First-principles data

- O vacancy near the (11-20)-oriented 4H-SiC/SiO2 interface, 3.9 Å into the amorphous SiO2 from interface 1, at a site bonded to 2 Si: HSE06 (remark: one site in one model) spin-only total magnetic moment of the supercell, charge state +1 1 μ_B, d_min(Si–Si) across the vacancy, q = +1 4.40 Å, largest atomic Hirshfeld spin population, on Si, charge state +1 0.66 μ_B
- In on Hf's site near the interface of amorphous HfO2 on amorphous InGaZn4O7, 0.7 Å into the amorphous HfO2 from interface 1, at a site bonded to 5 O: HSE06 (remark: one site in one model) spin-only total magnetic moment of the supercell, charge state 0 1 μ_B, shortest bond distance from the In atom, to a neighbouring O, charge state 0 2.045 Å, IAO charge of the In atom, charge state 0 1.13 e, largest atomic Hirshfeld spin population, on O, charge state 0 0.66 μ_B
- O vacancy with added 2 F near the interface of amorphous SiO2 on amorphous InGaZnO4 (model 2), 2.3 Å into the amorphous InGaZnO4 from interface 1: HSE06 (remark: one site in one model) spin-only total magnetic moment of the supercell, charge state 0 0.00 μ_B
- In on Sn's site beside a vacancy of S in free-standing monolayer 1T-SnS2: HSE06 (remark: such sites, shapes and spins missed their lab check) net spin polarization N_↑ − N_↓ in the +1 charge state 0.0 μ_B, shortest In–S interatomic distance at charge +1 2.48 Å, Bader charge of the In atom in charge state +1 1.39 e, net spin polarization N_↑ − N_↓ in the 0 charge state 1 μ_B, shortest In–S interatomic distance at charge 0 2.49 Å, Bader charge of the In atom in charge state 0 1.39 e
- Ge_In with added H near the a-HfO2/a-In2O3 interface, 3.1 Å into the amorphous In2O3 from interface 1: HSE06 (remark: one site in one model) spin-only total magnetic moment of the supercell, charge state +2 0.00 μ_B
- an O dangling bond (backed by two Hf) with Cl in place of the O near the interface of amorphous HfO2 on monolayer WS2, 1.4 Å into the amorphous HfO2 from interface 2: HSE06+D3(BJ) (remark: one site in one model) spin-only total magnetic moment of the supercell, charge state 0 0.00 μ_B, shortest bond distance from the Cl atom, to a neighbouring Hf, charge state 0 2.445 Å, IAO charge of the Cl atom, charge state 0 -0.35 e
- interstitial H near the interface of amorphous Al2O3 on β-Ga2O3(-201), 0.0 Å into the β-Ga2O3 from interface 2, bonded to 1 O at charge +1, bonded to 1 Ga at charge -1: HSE06 (remark: one site in one model; the H stays a proton, with its electrons on the stack's own atoms) spin-only total magnetic moment of the supercell, charge state 0 1 μ_B, shortest bond distance from the H atom, to a neighbouring O, charge state 0 0.975 Å, IAO charge of the H atom, charge state 0 0.40 e, largest atomic Hirshfeld spin population, on Ga, charge state 0 0.45 μ_B
- O dangling bond (backed by one Ge) near the interface of GeO2 on Ge(001), 5.0 Å into the amorphous GeO2 from interface 2: HSE06 (remark: one site in one model) spin-only total magnetic moment of the supercell, charge state -1 0.00 μ_B, shortest bond distance from the O atom, to a neighbouring Ge, charge state -1 1.652 Å, IAO charge of the O atom, charge state -1 -0.94 e
- an N vacancy with added H near the interface of Si3N4 on Si(001), 0.1 Å into the Si from interface 1: HSE06 (remark: one site in one model) spin-only total magnetic moment of the supercell, charge state +1 1 μ_B, shortest bond distance from the H atom, to a neighbouring Si, charge state +1 1.51 Å, IAO charge of the H atom, charge state +1 -0.20 e, largest atomic Hirshfeld spin population, on Si, charge state +1 0.26 μ_B
- Si dangling bond (backed by three Si) with added NH2 near the interface of HfO2 on Si(001), 0.6 Å into the Si from interface 1, the upper (001) face of Si against HfO2: HSE06 (remark: one site in one model; the passivant also bonds to other atoms) spin-only total magnetic moment of the supercell, charge state 0 0.00 μ_B
- W on Ga's site with added H near the interface of amorphous Al2O3 on amorphous InGa3Zn2O8, 6.3 Å into the amorphous InGa3Zn2O8 from interface 1: HSE06 (remark: one site in one model) spin-only total magnetic moment of the supercell, charge state +4 0.00 μ_B
- O-deficient site (V_O) with added N close to the a-Al2O3/a-InGaZn4O7 interface, 6.4 Å into the amorphous InGaZn4O7 from interface 1: HSE06 (remark: one site in one model) spin-only total magnetic moment of the supercell, charge state +1 0.00 μ_B, shortest bond distance from the N atom, to a neighbouring O, charge state +1 1.454 Å, IAO charge of the N atom, charge state +1 -0.56 e
- O vacancy with added H near the interface of orthorhombic Hf0.5Zr0.5O2(100) on amorphous SiO2, 0.3 Å into the orthorhombic Hf0.5Zr0.5O2 from interface 1: HSE06 (remark: one site in one model) spin-only total magnetic moment of the supercell, charge state 0 1 μ_B, shortest bond distance from the H atom, to a neighbouring Hf, charge state 0 1.946 Å, IAO charge of the H atom, charge state 0 -0.31 e, largest atomic Hirshfeld spin population, on Zr, charge state 0 0.69 μ_B
- interstitial H near the interface of monoclinic HfO2(001) on amorphous SiO2, 2.3 Å into the monoclinic HfO2 from interface 2, bonded to 1 O at charge +1, bonded to 2 Hf at charge -1: HSE06 (remark: one site in one model; its depth differs with its charge) spin-only total magnetic moment of the supercell, charge state -1 0.00 μ_B, shortest bond distance from the H atom, to a neighbouring Hf, charge state -1 2.058 Å, IAO charge of the H atom, charge state -1 -0.30 e
- one N atom + pristine monolayer graphene (free-standing), at the transition state for passing through: r2SCAN+rVV10 (remark: bonds of the sheet break open; the spin state depends on the k-mesh) total magnetization 1 μ_B
- V_O defect in the interface region of a-Al2O3 on a-In3GaZn2O8, 4.2 Å into the amorphous In3GaZn2O8 from interface 2, at a site bonded to 3 In: HSE06 (remark: one site in one model; the defect moves or rebonds away from this site) spin-only total magnetic moment of the supercell, charge state +2 0.00 μ_B, d_min(In–In) across the vacancy, q = +2 3.29 Å